Computed values

spin-polarised G0W0@r2SCAN predicts that Al3CrO6 (space group R3) (start: r²SCAN) has a margin from the conduction edge up to the lowest empty d level by G0W0 from r2SCAN of 0.00 eV.